Formula, Symmetry, System, Method, Remark, Result
osmium (Os), "P6_3/mmc, #194", "Fe diffusion by exchange with a vacancy, on Os's site, paired with a vacancy of Os", RPBE on r2SCAN geometries, the same calculation in r2SCAN missed its lab check on differences between solutes, "activation energy for diffusion including vacancy formation, thermal equilibrium vacancies 5.72 eV; diffusion activation energy at constant vacancy concentration 2.64 eV"
vanadium nitride (VN), "P-6m2, #187", "Ag diffusion by exchange with a vacancy, on V's site, paired with a vacancy of V, rich limits set by the pure elements or spontaneous vacancies, ignoring other compounds", DFT-r2SCAN, this method missed its lab check; a structure wasn't relaxed in its final electronic state; diffusion in real samples may be far faster, activation energy for diffusion including vacancy formation in the vanadium-rich limit 6.80 eV; activation energy for diffusion including vacancy formation in the nitrogen-rich limit 4.09 eV
NiAl, Pm-3m, "K migration by the vacancy mechanism, on Al's site, paired with a vacancy of Al, rich limits set by the pure elements or spontaneous vacancies, ignoring other compounds", optB86b-vdW on r2SCAN geometries, the same calculation in r2SCAN missed its lab check; diffusion in real samples may be far faster, activation energy for diffusion including vacancy formation in the nickel-rich limit 2.20 eV; activation energy for diffusion including vacancy formation in the aluminum-rich limit 3.27 eV
pentatitanium trisilicide (Ti5Si3), "P6_3/mcm, #193", "La diffusion by exchange with a vacancy, on Ti's site, paired with a vacancy of Ti, rich limits set by the pure elements or spontaneous vacancies, ignoring other compounds", optB86b-vdW on r2SCAN geometries, the same calculation in r2SCAN missed its lab check; an upper bound; diffusion in real samples may be far faster, activation energy for diffusion including vacancy formation in the titanium-rich limit 5.22 eV; activation energy for diffusion including vacancy formation in the silicon-rich limit 3.98 eV
zirconium disilicide (ZrSi2), "Cmcm, #63", "Sb diffusion by exchange with a vacancy, on Si's site, paired with a vacancy of Si, axes c < a < b, rich limits set by the pure elements or spontaneous vacancies, ignoring other compounds", optB86b-vdW on r2SCAN geometries, the same calculation in r2SCAN missed its lab check; diffusion in real samples may be far faster, activation energy for diffusion including vacancy formation in the zirconium-rich limit 0.68 eV; activation energy for diffusion including vacancy formation in the silicon-rich limit 1.69 eV
purple plague (AuAl2), "Fm-3m, #225", "Sb diffusion by exchange with a vacancy, on Al's site, paired with a vacancy of Al, rich limits set by the pure elements or spontaneous vacancies, ignoring other compounds", optB86b-vdW on r2SCAN geometries, the same calculation in r2SCAN missed its lab check; diffusion in real samples may be far faster, activation energy for diffusion including vacancy formation in the gold-rich limit 1.51 eV; activation energy for diffusion including vacancy formation in the aluminum-rich limit 2.17 eV
molybdenum monocarbide (MoC), "P-6m2, #187", "Ti diffusion by exchange with a vacancy, on Mo's site, paired with a vacancy of Mo, rich limits set by the pure elements or spontaneous vacancies, ignoring other compounds", PBEsol on r2SCAN geometries, the same calculation in r2SCAN missed its lab check; diffusion in real samples may be far faster, activation energy for diffusion including vacancy formation in the molybdenum-rich limit 9.14 eV; activation energy for diffusion including vacancy formation in the carbon-rich limit 8.69 eV
W, Pm-3n, "Ti migration by the vacancy mechanism, on W's site, paired with a vacancy of W", optB86b-vdW on r2SCAN geometries, the same calculation in r2SCAN missed its lab check on differences between solutes, "activation energy for diffusion including vacancy formation, thermal equilibrium vacancies 6.44 eV; diffusion activation energy at constant vacancy concentration 2.83 eV"
titanium trialuminide (TiAl3), "I4/mmm, #139", "Sc diffusion by exchange with a vacancy, on Al's site, paired with a vacancy of Al, rich limits set by the pure elements or spontaneous vacancies, ignoring other compounds", PBEsol on r2SCAN geometries, the same calculation in r2SCAN missed its lab check; an upper bound; diffusion in real samples may be far faster, activation energy for diffusion including vacancy formation in the titanium-rich limit 2.95 eV; activation energy for diffusion including vacancy formation in the aluminum-rich limit 3.49 eV
molybdenum phosphide (MoP), "P-6m2, #187", "Ga diffusion by exchange with a vacancy, on Mo's site, paired with a vacancy of Mo, rich limits set by the pure elements or spontaneous vacancies, ignoring other compounds", PBEsol on r2SCAN geometries, the same calculation in r2SCAN missed its lab check; a structure wasn't relaxed in its final electronic state; diffusion in real samples may be far faster, activation energy for diffusion including vacancy formation in the molybdenum-rich limit 5.80 eV; activation energy for diffusion including vacancy formation in the phosphorus-rich limit 4.27 eV
IrO2, P42/mnm, "Mg migration by the vacancy mechanism, on Ir's site, paired with a vacancy of Ir, rich limits set by the pure elements or spontaneous vacancies, ignoring other compounds", PBEsol on r2SCAN geometries, the same calculation in r2SCAN missed its lab check; a structure wasn't relaxed in its final electronic state; diffusion in real samples may be far faster, activation energy for diffusion including vacancy formation in the iridium-rich limit 7.99 eV; activation energy for diffusion including vacancy formation in the oxygen-rich limit 5.33 eV
hafnium (Hf), "P6_3/mmc, #194", "Na diffusion by exchange with a vacancy, on Hf's site, paired with a vacancy of Hf", RPBE on r2SCAN geometries, the same calculation in r2SCAN missed its lab check on differences between solutes, "activation energy for diffusion including vacancy formation, thermal equilibrium vacancies 3.08 eV; diffusion activation energy at constant vacancy concentration 0.84 eV"